DFT results

- InGaAl5P7 [R3m, No. 160], +2% equibiaxial strain in (0001), other strain components zero: r²SCAN directionally averaged hole effective mass (harmonic mean) 0.407 m₀, strain energy 10.82 meV atom⁻¹, mean in-plane stress σ∥ (positive = tensile) 3.916 GPa